Simulation summary

Al₂Mg₂S₃Te₂ (P3̄m1, trigonal) by PET-MAD-S 1.6+D3(BJ) (machine-learned potential) -> enthalpy of formation -1.22 eV per atom
Mg2PtPd3 (Cmmm), (010) surface, 6.1 Å film by r²SCAN -> average nearest-neighbor distance 2.730 Å, extent of the slab's atomic coordinates along the surface normal 3.942 Å, smallest interatomic separation 2.730 Å
NaCaCrH6 (F-43m) by PBEsol+DMFT -> highest long-lived on-site d-electron moment in the paramagnetic (PM) phase 3.233 μ_B, largest unscreened (instantaneous) d-shell local moment 3.413 μ_B
Nb6WC2N5 (P1), neutral N vacancy (site 5 of 5), 28-atom cell by PBEsol -> N(E) within ~0.4 eV of EF 0.304 states/eV per atom